Simulation summary

[PBE+D3(BJ)] monoclinic Hf2ZrS6 (C2/m) (remark: doubtful): me* = 0.58 mₑ